Calculations on thermal atomic layer deposition of iridium on the Ir(211) surface from Ir(EtCp)(chd) followed by O2 and then H2 (doses: 10 Pa for 2 s then 100 Pa for 10 s then 100 Pa for 10 s, with 5 s purges, chd: 1,3-cyclohexadiene) with a mean-field microkinetic model on rev-vdW-DF2 (worse than guessing on published processes) (remark: this model missed its lab check; every site acts as a step edge in the model; the precursor already loosens a ligand as it lands; the model has no sink for the precursor's carbon, so any that stays limits growth; no sign that the precursor is stable; the precursor may go on decomposing, so the real window may end far lower; the film may be impure; by-products leave only because the model's crowding weakens their binding; near this end, the outcome rests on a by-product's vapour pressure, which is very unsure; near this end, growth that counts as self-limited may still rise with the dose; near this end, etching may be this functional's error) yield a highest temperature of the ALD window (scanned from 50 to 400 °C) of 375 °C.
With a mean-field microkinetic model on optB88-vdW//rev-vdW-DF2 (worse than guessing on published processes), we obtain for thermal ALD of Rh on Rh(211) from Rh(EtCp)(chd), then O3 (doses: 10 Pa for 2 s then 100 Pa for 10 s, with 5 s purges, chd: 1,3-cyclohexadiene) (remark: this model missed its lab check; every site acts as a step edge in the model; the precursor already loosens a ligand as it lands; the model has no sink for the precursor's carbon, so any that stays limits growth; no sign that the precursor is stable; crowding rests on a rough rule; saturation is unsure, as dense layers rebuild the surface) a highest temperature of the ALD window (scanned from 50 to 400 °C) of 400 °C.
With a mean-field microkinetic model on r2SCAN+rVV10//rev-vdW-DF2 (worse than guessing on published processes), we obtain for thermal ALD of Cu on Cu(111) from Cu(hfac)(cod), then NH3, then H2 (doses: 10 Pa for 2 s then 100 Pa for 10 s then 100 Pa for 10 s, with 5 s purges, cod: 1,5-cyclooctadiene, hfac: hexafluoroacetylacetonate) (remark: this model missed its lab check; the precursor already loosens a ligand as it lands; the model has no sink for the precursor's carbon, so any that stays limits growth; no sign that the precursor is stable; near this end, growth that counts as self-limited may still rise with the dose) a highest temperature of the ALD window (scanned from 50 to 400 °C) of 400 °C.
With a mean-field microkinetic model on optB88-vdW//rev-vdW-DF2 (worse than guessing on published processes), we obtain for thermal ALD of NiSi on Ni/Si-terminated NiSi(010) (axes b < a < c) from Ni(CH2CHCH2)Cp, then SiH4, then H2 (doses: 10 Pa for 2 s then 100 Pa for 10 s then 100 Pa for 10 s, with 5 s purges) (remark: this model missed its lab check; growth from the precursor alone may be false; the precursor already loosens a ligand as it lands; the model has no sink for the precursor's carbon, so any that stays limits growth; no sign that the precursor is stable; saturation is unsure, as dense layers rebuild the surface) a highest temperature of the ALD window (scanned from 50 to 400 °C) of 50 °C.
With a mean-field microkinetic model on r2SCAN+rVV10//rev-vdW-DF2 (worse than guessing on published processes), we obtain for thermal ALD of Ru on Ru(10-11) from Ru(dmpd)2, then H2O (doses: 10 Pa for 2 s then 100 Pa for 10 s, with 5 s purges, dmpd: 2,4-dimethylpentadienyl) (remark: this model missed its lab check; the model has no sink for the precursor's carbon, so any that stays limits growth; no sign that the precursor is stable) a highest temperature of the ALD window (scanned from 50 to 400 °C) of 400 °C.
With a mean-field microkinetic model on rev-vdW-DF2 (worse than guessing on published processes), we obtain for thermal ALD of CoSi2 with consecutive Co[MeNC(CH3)NMe]2, SiH4 and H2 exposures on Co/Si-terminated CoSi2(110) (doses: 10 Pa for 2 s then 100 Pa for 10 s then 100 Pa for 10 s, with 5 s purges, Me-amd: N,N'-dimethylacetamidinate) (remark: this model missed its lab check; the model has no sink for the precursor's carbon, so any that stays limits growth; no sign that the precursor is stable; the precursor may go on decomposing, so the real window may end far lower; the film may be impure) a highest temperature of the ALD window (scanned from 50 to 400 °C) of 400 °C.
With a mean-field microkinetic model on rev-vdW-DF2 (worse than guessing on published processes), we obtain for thermal ALD of TiSi2 on Si/Ti-terminated C54-TiSi2(131) (axes a < b < c) from Ti(N(CH3)2)4, then SiHCl3, then H2 (doses: 10 Pa for 2 s then 100 Pa for 10 s then 100 Pa for 10 s, with 5 s purges) (remark: this model missed its lab check; the model has no sink for the precursor's carbon, so any that stays limits growth; no sign that the precursor is stable; some by-products' volatility is assumed; whether it grows is reversed if a metal atom can join or leave the film with one halogen; saturation is unsure, as dense layers rebuild the surface; rests on which adsorbates are assumed to crowd each other; the precursor may go on decomposing, so the real window may end far lower; the film may be impure) a highest temperature of the ALD window (scanned from 50 to 400 °C) of 400 °C.